Within DFT-HSE06, Sc3Co6AlIn2 [C2/m] is found to have an energy of formation of -0.08 eV/atom.
Within DFT-r2SCAN, CuIrZn₄ [I4/mmm, No. 139] is found to have an energy of formation of -0.24 eV/atom.
Nb2Ru2CN [Imm2] was studied in PET-OMAD-S (machine-learned potential), where its energy of formation equals -0.25 eV/atom.
Within PET-OMat-S (machine-learned potential), CaPdZn [Imma] is found to have an energy of formation of -0.59 eV/atom.
Within DFT-PBEsol, AgAsCl₆Li [C2, No. 5] is found to have an energy of formation of -0.86 eV/atom.
Ba4As2ClBr [P2/m] was studied in DFT-PBEsol, where its energy of formation equals -1.70 eV/atom.
Within r2SCAN+rVV10, CaNiSi₂ [R3̄m, No. 166] is found to have an energy of formation of -0.61 eV/atom.
Within vdW-DF3-opt1, BiF₆HgK [P6̄, No. 174] is found to have an energy of formation of -2.32 eV/atom.
Ta2W2Ru [I4/mmm] was studied in DFT-HSE06, where its energy of formation equals -0.30 eV/atom.
Within DFT-PBEsol, LaSe₂Tl [R3̄m, No. 166] is found to have an energy of formation of -1.39 eV/atom.
ordered Sn₀.₂₅Si₀.₇₅ [R3m, No. 160] was studied in DFT-PBEsol, where its energy of formation equals 0.13 eV/atom.
B2NP [P3m1] was studied in WC, where its energy of formation equals -0.46 eV/atom.
CsTe₃V [C222₁, No. 20] was studied in DFT-HSE06, where its energy of formation equals -0.64 eV/atom.
Ni₅Os [Cmmm, No. 65] was studied in MACE-MPA-0 (machine-learned potential), where its energy of formation equals 0.09 eV/atom.
AuIr₄Ni [P4/mmm, No. 123] was studied in DFT-HSE06, where its energy of formation equals 0.20 eV/atom.
ZrAuRh [I4mm] was studied in DFT (LDA), where its energy of formation equals -0.69 eV/atom.
Within DFT-HSE06, Br₆CsInZn [P312, No. 149] is found to have an energy of formation of -1.25 eV/atom.
Mg₃S₃SeZn [R3m, No. 160] was studied in PET-OMat-S (machine-learned potential), where its energy of formation equals -1.21 eV/atom.
Within mBEEF, Al₅GaP₅Sb [P3m1, No. 156] is found to have an energy of formation of -0.60 eV/atom.
Within OFR2, Ta3Ti3Ge2Si [P-62m] is found to have an energy of formation of -0.54 eV/atom.
Pt2CuIn [P4/mmm] was studied in DFT-r2SCAN, where its energy of formation equals -0.43 eV/atom.
Hf₂MnRu [Fm3̄m, No. 225] was studied in PET-OMat-S (machine-learned potential), where its energy of formation equals -0.47 eV/atom.
Within PET-MAD-S 1.6 (machine-learned potential), LaAuCdSb2 [P3m1] is found to have an energy of formation of -0.71 eV/atom.
AuCo₃FeTi [R3m, No. 160] was studied in DFT-r2SCAN (remark: doubtful), where its energy of formation equals -0.19 eV/atom.